Calculated properties

At the r2SCAN+rVV10 level, HCHO/Si(100)-(2×1)-Cl (one Cl bonded to each dimer atom) (intact molecule, surface coverage 0.85 nm^-2) (remark: at best metastable, as a reacted form is lower in r2SCAN+rVV10) shows a net Bader charge on the adsorbate of -0.01 e and a vacuum level shift on adsorption of 0.27 eV. At the transition-state theory on r2SCAN+rVV10 level, the reaction Hf(NMe2)4 → Hf(NMe2)3* + NMe2* (Hf(NMe2)4 = tetrakis(dimethylamido)hafnium) at a full inhibitor layer of pyridine (bound by pyridine → C5H4N* + ½ H2; 4.7 per nm²), less one molecule per cell, on bare tungsten(110) (lateral cell area 1.48 nm², under 10 Pa of gas) (remark: not checked against measurements; the inhibitors move aside, over an unknown barrier; with estimated vibrations) shows a log10 of the prefactor of the reaction from the adsorbed state in s⁻¹ (250 °C) of 8.2 and a log10 of the rate constant of the reaction from the adsorbed state in s⁻¹ (250 °C) of -16.3. At the transition-state theory on HSE06-D3(BJ)//r2SCAN+rVV10 level, the reaction N-H* + Hf(NMe2)4 → N-Hf(NMe2)3* + HNMe2 (Hf(NMe2)4 = tetrakis(dimethylamido)hafnium) at a full inhibitor layer of acetylacetone (enol) (bound by Hacac + NH2* → C5H7O2* + NH3; 3.4 per nm²) on amorphous Si3N4, surface groups: 4.3 NH2/nm² + 4.3 NH/nm² (lateral cell area 1.16 nm², under 10 Pa of gas) (remark: not checked against measurements; from a constrained structure, not a true saddle; its edge-sharing tetrahedra may be unusually reactive; one patch of a glass that a learned potential made; the final products' energy is unknown; the slab has a lower form; with estimated vibrations) shows a log10 of the net rate per site in s⁻¹, ignoring competing reactions (150 °C) of -67.3, a log10 of the net rate per site in s⁻¹, ignoring competing reactions (250 °C) of -55.7 and a log10 of the net rate per site in s⁻¹, ignoring competing reactions (350 °C) of -47.9. At the r2SCAN meta-GGA level, Li2MgIn (Fm-3m, no. 225) shows a lattice constant a of 6.677 Å. At the ωB97M-V//r2SCAN+rVV10 level, BuSH adsorbed on α-cristobalite SiO2(101) with 2.4 OSiMe3 and 2.4 OH per nm² (intact molecule, surface coverage 0.61 nm^-2) (remark: not checked against measurements; distant slab atoms move, so it may depend on the cell's size; one of several forms of this termination) shows an adsorption energy (negative if bound) of -0.64 eV. At the PBEsol on HSE06 geometries level, N on O's site next to N on O's site in monoclinic HfO2 (P21/c) (charge +2, spin 1, on the O site with 3 Hf at a mean 2.08 Å and the O site with 3 Hf at a mean 2.08 Å, about C1 symmetry, nucleus: Hf with 5 O at 2.01 to 2.16 Å and 2 N at 2.22 to 2.35 Å, 2.22 Å from the atom with the most spin) (remark: the isotropic part lacks core polarization) shows an isotropic ¹⁷⁷Hf hyperfine coupling a of -9.13 MHz and an axial ¹⁷⁷Hf hyperfine coupling b (A∥ = a + 2b) of 4.69 MHz. According to RPBE//rev-vdW-DF2, Ir(CH2CHCH2)3 adsorbed on Ir(111) precovered with 3.7 CH3C per nm² (1.61 nm² cell) (remark: the same calculation in rev-vdW-DF2 missed its lab check on clean surfaces; it binds differently on the clean surface) has a change in adsorption energy from the clean surface (positive if weaker) of 0.82 eV. According to transition-state theory on optB88-vdW//r2SCAN+rVV10, (tert-butylimido)tris(dimethylamido)tantalum adsorbed on bare molybdenum(110) (1.12 nm² of surface per supercell) (remark: not checked against measurements) has a Arrhenius activation energy of molecular desorption (250 °C) of 3.71 eV, a log10 of the rate constant of molecular desorption in s⁻¹ (150 °C) of -20.9, a log10 of the rate constant of molecular desorption in s⁻¹ (250 °C) of -12.4, a log10 of the rate constant of molecular desorption in s⁻¹ (350 °C) of -6.6 and a log10 of the rate constant of molecular desorption in s⁻¹ (450 °C) of -2.5. According to HSE06 on r2SCAN geometries, an In atom (neighbours O at 2.12, 2.13, 2.16, 2.35 and 2.48 Å; H at 1.88 Å; nearest metal Ga at 3.08 Å; 1.88 Å from the defect) at interstitial H (charge -1; as H on metal; nearest metals In at 1.9 Å, Ga at 2.0 Å, Zn at 2.6 Å, Ga at 3.1 Å and Zn at 3.4 Å) in a-InGaZnO4 (remark: such values missed their lab check, which had only other elements; a learned potential made the glass; usually not the lowest form at this charge) has a quadrupole coupling C_Q of ¹¹⁵In of -126 MHz and a field-gradient asymmetry η of 0.46. At the RPBE level, a single Ir atom adsorbed on Co(0001) at a biaxial strain of −3% shows a distance to the nearest Co atom (at its lowest site) of 2.35 Å, a height above the clean surface's outermost atom (at its lowest site) of 1.89 Å, a Bader charge (at its lowest site) of -0.41 e, a magnitude of its Hirshfeld spin moment (at its lowest site) of 1.43 μB and an energy in the hcp hollow less that in the fcc hollow of -0.095 eV. At the rev-vdW-DF2 level, SiCl2I2 adsorbed on Si-terminated Mo3Si(110) (remark: this method missed its lab check on binding energies) shows a harmonic free energy of adsorption at 10 Pa (200 °C) of -0.79 eV, a harmonic free energy of adsorption at 10 Pa (300 °C) of -0.51 eV and a harmonic free energy of adsorption at 10 Pa (400 °C) of -0.25 eV. According to LAK on r2SCAN geometries, an O atom (bonded to 2 In and 2 Zn; 2.64 Å from the defect) at an O vacancy (charge 0; the missing O was bonded to 2 In and 3 Zn; nearest metals Zn at 2.0 Å, In at 2.0 Å, Zn at 2.1 Å, In at 2.2 Å and Zn at 2.5 Å) in amorphous oxide of In and Zn in the atomic ratio 1:2 (remark: such values missed their lab check; a learned potential made the glass; it may ionize in a larger cell) has a quadrupole coupling C_Q of ¹⁷O of -2.02 MHz. According to r2SCAN on rescaled RPBE geometries, C trapped at a vacancy in Ni (Fm-3m) (ferromagnetic, C next to 6 Ni, including the vacancy's formation, C taken from diamond) (remark: not checked against measurements; this functional tends to overestimate metals' moments) has a solution energy (without zero-point energy) of 2.44 eV. At the rev-vdW-DF2 level, Zn_Ni in NiSi(111) (Ni/Si-terminated, site depth 4.0 Å) (axis convention b < a < c) (remark: this method missed its lab check on pure metals) shows a substitution energy (Zn taken from solid Zn, Ni returned to ferromagnetic solid Ni) of 2.01 eV. At the r2SCAN meta-GGA level, vacancy-assisted Cu migration in RuTi (Pm-3m, no. 221) (on the Ru sublattice, in a pair with one Ru vacancy) shows a Bader charge of Cu (in the lowest state) of -0.79 e, a magnetic moment of Cu (in the lowest state) of 0.0 μB, a relaxation volume (in the lowest state) of -3.9 Å³, a shortest Cu-Ti distance (in the lowest state) of 2.64 Å and a shortest Cu-Ru distance (in the lowest state) of 3.03 Å. At the scalar-relativistic MP2 level, an isolated pair of neutral Ru and Hg atoms (lowest electronic state found, classical scattering by the repulsive part of the potential, by centre-of-mass energy) (remark: not checked against measurements) shows a momentum-transfer cross section (at 100 eV) of 5.48 Å².